When Ta2Te5 (P2_1/m, no. 11) is calculated with r2SCAN+rVV10, the magnetic moment is 0.00 μB per atom.
We ran DFT-r2SCAN on TaFeSi (Pnma, no. 62) and found that its largest atomic moment is 2.17 μB, its magnetisation is 0.00 T, its size of the spin polarisation at Fermi level is 0.00 % and its lead of parallel spins over the best other order is -81 meV per magnetic atom.
When ZrOSe (P213) is calculated with r2SCAN+rVV10, the calculated band gap is 2.33 eV.
We ran DFT-PBEsol on Ta2VC2 (R-3m, no. 166) (compare: mixture) and found that its volume in PBEsol is 11.68 Å³ per atom and its formation energy in PBEsol is -0.596 eV per atom.
We ran DFT-HSE06 on CaNiScO4 (P2/c, no. 13) and found that its calculated least direct gap is 3.18 eV and its density is 3.91 g/cm³.
We ran DFT-r2SCAN on cubic CrN and found that its calculated band gap is 0.28 eV.
We ran DFT-r2SCAN on the (110) surface of ZrRh4Ir (F-43m) (remark: perhaps lowered by a distortion) and found that its surface energy is 1.57 J/m².
When ordered Mg0.4Cd0.6S (C2/m, no. 12) is calculated with r2SCAN+rVV10, the shear modulus is 45 GPa and the Young's modulus is 115 GPa.
We ran r2SCAN+rVV10 on the (001) surface of TlSn2Sb (Pmmn) and found that its surface energy is 0.51 J/m².
When BaCrRuH7 (P4_2/mmc, no. 131) is calculated with DFT-r2SCAN, the shear modulus is 17 GPa and the Young's modulus is 45 GPa.
We ran r2SCAN+rVV10 on SnO2(N2O4) (Pca2_1, no. 29) and found that its density is 3.69 g/cm³, its energy above competing phases is 78 meV/atom and its cohesive energy is 4.08 eV/atom.
When In2GaVO6 (P-6m2, no. 187) is calculated with DFT-r2SCAN, the volume is 11.6 Å³ per atom.
When LaCu3O6 (C2/m, no. 12) is calculated with DFT-r2SCAN, the volume is 12.6 Å³ per atom.
We ran DFT-r2SCAN on perovskite BaZrS3 and found that its electronic permittivity by r2SCAN is 8.26.
When ordered W0.5Mo0.5S4 (P1, no. 1) is calculated with r2SCAN+D4, the formation energy is -0.55 eV per atom.
We ran r2SCAN+U on TiV2O4 (P63mc) and found that its volume is 11.2 Å³ per atom.
When MnFeScRhO6 (P3m1, no. 156) is calculated with r2SCAN+U, the density is 5.39 g/cm³ and the energy above competing phases is 57 meV/atom.
When Li2NiMn(PO4)2 (P2_1/m, no. 11) is calculated with r2SCAN+U, the bulk modulus is 100 GPa.
We ran r2SCAN+rVV10 on Pt2GaSe5F (Pnma, no. 62) and found that its calculated least direct gap is 0.73 eV.
We ran r2SCAN+U on NaCoTaO4 (P2_1/c, no. 14) (remark: the magnetic order is undecided) and found that its magnetic moment is 0.43 μB per atom.
We ran r2SCAN+rVV10 on LiZn2ScS4 (110) (Pmn2_1, no. 31) and found that its ionization energy is 6.68 eV.
When CoAlO3 (R3c, no. 161) (NM calculation) is calculated with r2SCAN+U, the bulk modulus is 263 GPa.
When KAl2SbO6 (Cm) is calculated with DFT-r2SCAN, the formation energy is -2.54 eV per atom.
When Mg3Be2SiON4 (P3m1, no. 156) is calculated with DFT-r2SCAN, the density is 3.54 g/cm³, the energy above competing phases is 120 meV/atom and the cohesive energy is 5.05 eV/atom.